Computed values

With rev-vdW-DF2, we obtain for the reaction NH* + O* → OH* + N* on Si-terminated ZrSi2(021) (axes c < a < b) a transition-state N–H bond length for the bond being broken of 1.42 Å, a H-O bond length in the transition state (forming bond) of 1.15 Å, a rigid-slab imaginary frequency at the first-order saddle point, given as a positive number of 989 cm^-1, a Bader charge on the adsorbate in the transition state (net) of -2.62 e and an E_ZPE(TS) − E_ZPE(IS) of -0.12 eV.
With rev-vdW-DF2, we obtain for NH* → H* + N* on Al/Ni-terminated NiAl(110) a transition-state N–H bond length for the bond being broken of 1.53 Å, a rigid-slab imaginary frequency at the first-order saddle point, given as a positive number of 1174 cm^-1, a Bader charge on the adsorbate in the transition state (net) of -1.61 e and an E_ZPE(TS) − E_ZPE(IS) of -0.18 eV.
Calculations on the reaction NH2* + O* → NH* + OH* on the Co/Si-terminated CoSi2(110) surface with rev-vdW-DF2 yield a transition-state N–H bond length for the bond being broken of 1.48 Å, a H-O bond length in the transition state (forming bond) of 1.15 Å, a rigid-slab imaginary frequency at the first-order saddle point, given as a positive number of 693 cm^-1, a Bader charge on the adsorbate in the transition state (net) of -2.32 e and an E_ZPE(TS) − E_ZPE(IS) of -0.14 eV.
Calculations on the Langmuir–Hinshelwood reaction of N2H4* with F* yielding NH2NH* and HF* on N-terminated epsilon-TaN(10-11) with rev-vdW-DF2 (remark: a reactant or product has no intact minimum) yield a transition-state N–H bond length for the bond being broken of 2.27 Å, a H-F bond length in the transition state (forming bond) of 0.95 Å, a rigid-slab imaginary frequency at the first-order saddle point, given as a positive number of 285 cm^-1, a Bader charge on the adsorbate in the transition state (net) of -0.52 e and an E_ZPE(TS) − E_ZPE(IS) of -0.11 eV.
With rev-vdW-DF2, we obtain for the NH* + O* -> OH* + N* step on the Rh(111) slab a transition-state N–H bond length for the bond being broken of 1.29 Å, a H-O bond length in the transition state (forming bond) of 1.30 Å, a rigid-slab imaginary frequency at the first-order saddle point, given as a positive number of 1636 cm^-1, a Bader charge on the adsorbate in the transition state (net) of -1.16 e and an E_ZPE(TS) − E_ZPE(IS) of -0.15 eV.
With rev-vdW-DF2, we obtain for the decomposition of surface-bound CHNH to surface-bound HCN and hydrogen adatom on Mo(110) a transition-state N–H bond length for the bond being broken of 1.30 Å, a rigid-slab imaginary frequency at the first-order saddle point, given as a positive number of 1262 cm^-1, a Bader charge on the adsorbate in the transition state (net) of -1.23 e and an E_ZPE(TS) − E_ZPE(IS) of -0.20 eV.
Calculations on the NH2* → NH* + H* step on the Si-terminated RhSi(011) slab (MnP prototype, axes b < a < c) with rev-vdW-DF2 yield a transition-state N–H bond length for the bond being broken of 1.60 Å, a rigid-slab imaginary frequency at the first-order saddle point, given as a positive number of 1051 cm^-1, a Bader charge on the adsorbate in the transition state (net) of -0.91 e and an E_ZPE(TS) − E_ZPE(IS) of -0.19 eV.
Calculations on MoO(NH)(OH)* → MoO(H2O)N* on the Mo/N-terminated β-Mo2N(001) surface with rev-vdW-DF2 yield a transition-state N–H bond length for the bond being broken of 1.26 Å, a H-O bond length in the transition state (forming bond) of 1.28 Å, a rigid-slab imaginary frequency at the first-order saddle point, given as a positive number of 1240 cm^-1, a Bader charge on the adsorbate in the transition state (net) of -1.07 e and an E_ZPE(TS) − E_ZPE(IS) of -0.13 eV.
Calculations on NH(ads) → H(ads) + N(ads) on HfN(100) (Hf/N termination) with rev-vdW-DF2 (remark: the program warned about an electronic state) yield a transition-state N–H bond length for the bond being broken of 1.70 Å, a rigid-slab imaginary frequency at the first-order saddle point, given as a positive number of 1181 cm^-1, a Bader charge on the adsorbate in the transition state (net) of -1.47 e and an E_ZPE(TS) − E_ZPE(IS) of -0.14 eV.
With rev-vdW-DF2, we obtain for NH2(ads) → NH(ads) + H(ads) on Si-terminated tetragonal WSi2(112) (remark: the surface itself rearranges) a transition-state N–H bond length for the bond being broken of 1.54 Å, a rigid-slab imaginary frequency at the first-order saddle point, given as a positive number of 1226 cm^-1, a Bader charge on the adsorbate in the transition state (net) of -1.20 e and an E_ZPE(TS) − E_ZPE(IS) of -0.17 eV.
Calculations on the decomposition of surface-bound NH2NH to surface-bound NHNH and hydrogen adatom on W(110) with rev-vdW-DF2 yield a transition-state N–H bond length for the bond being broken of 1.39 Å, a rigid-slab imaginary frequency at the first-order saddle point, given as a positive number of 1433 cm^-1, a Bader charge on the adsorbate in the transition state (net) of -0.82 e and an E_ZPE(TS) − E_ZPE(IS) of -0.25 eV.
With rev-vdW-DF2, we obtain for the NiSi(010) surface step CHNH2(ad) → CHNH(ad) + H(ad) (Ni/Si-terminated, cell edges b < a < c) a transition-state N–H bond length for the bond being broken of 1.43 Å, a rigid-slab imaginary frequency at the first-order saddle point, given as a positive number of 1378 cm^-1, a Bader charge on the adsorbate in the transition state (net) of -1.31 e and an E_ZPE(TS) − E_ZPE(IS) of -0.20 eV.
With rev-vdW-DF2, we obtain for the reaction NH3* + I* → NH2* + HI* on the Co/Si-terminated CoSi(100) surface a transition-state N–H bond length for the bond being broken of 1.78 Å, a H-I bond length in the transition state (forming bond) of 1.72 Å, a rigid-slab imaginary frequency at the first-order saddle point, given as a positive number of 405 cm^-1, a Bader charge on the adsorbate in the transition state (net) of -0.55 e and an E_ZPE(TS) − E_ZPE(IS) of -0.19 eV.
Calculations on the reaction HiPr-amd* → iPr-amd* + H* on Si-terminated NiSi2(111) (HiPr-amd: N,N'-diisopropylacetamidine, iPr-amd: N,N'-diisopropylacetamidinate) with rev-vdW-DF2 yield a transition-state N–H bond length for the bond being broken of 1.46 Å, a rigid-slab imaginary frequency at the first-order saddle point, given as a positive number of 1009 cm^-1, a Bader charge on the adsorbate in the transition state (net) of -0.72 e and an E_ZPE(TS) − E_ZPE(IS) of -0.23 eV.
Calculations on the reaction Ti(CH3CH(CH3)O)(NH3)* → Ti(CH3CH(CH3)O)(NH2)* + H* on N/Ti-terminated TiN(100) with rev-vdW-DF2 (remark: the barrier may be too low, as DFT didn't follow the whole path) yield a transition-state N–H bond length for the bond being broken of 1.31 Å, a rigid-slab imaginary frequency at the first-order saddle point, given as a positive number of 1148 cm^-1, a Bader charge on the adsorbate in the transition state (net) of 0.21 e and an E_ZPE(TS) − E_ZPE(IS) of -0.15 eV.
With rev-vdW-DF2, we obtain for the reaction NHNH* → NHN* + H* on Ni(111) a transition-state N–H bond length for the bond being broken of 1.43 Å, a rigid-slab imaginary frequency at the first-order saddle point, given as a positive number of 1250 cm^-1, a Bader charge on the adsorbate in the transition state (net) of -0.61 e and an E_ZPE(TS) − E_ZPE(IS) of -0.21 eV.
Calculations on the N2H4 + O → NH2NH + OH reaction with all species adsorbed on Ru(0001) with rev-vdW-DF2 yield a transition-state N–H bond length for the bond being broken of 1.37 Å, a H-O bond length in the transition state (forming bond) of 1.17 Å, a rigid-slab imaginary frequency at the first-order saddle point, given as a positive number of 887 cm^-1, a Bader charge on the adsorbate in the transition state (net) of -0.73 e and an E_ZPE(TS) − E_ZPE(IS) of -0.14 eV.
Calculations on the reaction NH* → H* + N* on Ni-terminated δ-Ni2Si(100) (axes b < a < c) with rev-vdW-DF2 yield a transition-state N–H bond length for the bond being broken of 1.64 Å, a rigid-slab imaginary frequency at the first-order saddle point, given as a positive number of 942 cm^-1, a Bader charge on the adsorbate in the transition state (net) of -1.30 e and an E_ZPE(TS) − E_ZPE(IS) of -0.17 eV.
Calculations on the reaction CH3NH* → CH3N* + H* on Si-terminated Mo3Si(110) with rev-vdW-DF2 yield a transition-state N–H bond length for the bond being broken of 1.37 Å, a rigid-slab imaginary frequency at the first-order saddle point, given as a positive number of 1250 cm^-1, a Bader charge on the adsorbate in the transition state (net) of -1.05 e and an E_ZPE(TS) − E_ZPE(IS) of -0.21 eV.
Calculations on the reaction NH* + O* → OH* + N* on Ru/Si-terminated CsCl-type RuSi(110) with rev-vdW-DF2 yield a transition-state N–H bond length for the bond being broken of 1.27 Å, a H-O bond length in the transition state (forming bond) of 1.28 Å, a rigid-slab imaginary frequency at the first-order saddle point, given as a positive number of 1417 cm^-1, a Bader charge on the adsorbate in the transition state (net) of -2.29 e and an E_ZPE(TS) − E_ZPE(IS) of -0.14 eV.
Calculations on the Langmuir–Hinshelwood step NH3* + Cl* → NH2* + HCl* on the Al-terminated (110) face of γ-TiAl with rev-vdW-DF2 yield a transition-state N–H bond length for the bond being broken of 1.78 Å, a H-Cl bond length in the transition state (forming bond) of 1.37 Å, a rigid-slab imaginary frequency at the first-order saddle point, given as a positive number of 256 cm^-1, a Bader charge on the adsorbate in the transition state (net) of -0.87 e and an E_ZPE(TS) − E_ZPE(IS) of -0.15 eV.
With rev-vdW-DF2, we obtain for CH2NH2* ⟶ CH2NH* + H* at the Si-terminated (011) facet of IrSi (lattice constants b < a < c) a transition-state N–H bond length for the bond being broken of 1.45 Å, a rigid-slab imaginary frequency at the first-order saddle point, given as a positive number of 1206 cm^-1, a Bader charge on the adsorbate in the transition state (net) of -0.53 e and an E_ZPE(TS) − E_ZPE(IS) of -0.22 eV.
Calculations on the reaction between adsorbed NH3 and adsorbed F giving adsorbed NH2 and adsorbed HF on Si-terminated C49-TiSi2(021) (indexed with a < c < b) with rev-vdW-DF2 yield a transition-state N–H bond length for the bond being broken of 1.57 Å, a H-F bond length in the transition state (forming bond) of 1.01 Å, a rigid-slab imaginary frequency at the first-order saddle point, given as a positive number of 60 cm^-1, a Bader charge on the adsorbate in the transition state (net) of -0.79 e and an E_ZPE(TS) − E_ZPE(IS) of -0.09 eV.
With rev-vdW-DF2, we obtain for the reaction NH3* + Br* → NH2* + HBr* on Al-terminated Al3Ta(110) a transition-state N–H bond length for the bond being broken of 1.74 Å, a H-Br bond length in the transition state (forming bond) of 1.54 Å, a rigid-slab imaginary frequency at the first-order saddle point, given as a positive number of 291 cm^-1, a Bader charge on the adsorbate in the transition state (net) of -0.88 e and an E_ZPE(TS) − E_ZPE(IS) of -0.16 eV.
With rev-vdW-DF2, we obtain for the elementary step *NH3 + *F → *NH2 + *HF on the Si-terminated (011) surface of PtSi (b < a < c setting) (remark: the saddle is mainly another motion than the bond's breaking) a transition-state N–H bond length for the bond being broken of 1.64 Å, a H-F bond length in the transition state (forming bond) of 0.98 Å, a rigid-slab imaginary frequency at the first-order saddle point, given as a positive number of 33 cm^-1, a Bader charge on the adsorbate in the transition state (net) of -0.78 e and an E_ZPE(TS) − E_ZPE(IS) of -0.09 eV.
With rev-vdW-DF2, we obtain for surface decomposition of CH2C(CH2)NH* to CH2C(CH2)N* + H* on the Al termination of θ-CuAl2(001) (remark: the surface itself rearranges) a transition-state N–H bond length for the bond being broken of 1.74 Å, a rigid-slab imaginary frequency at the first-order saddle point, given as a positive number of 876 cm^-1, a Bader charge on the adsorbate in the transition state (net) of -2.42 e and an E_ZPE(TS) − E_ZPE(IS) of -0.22 eV.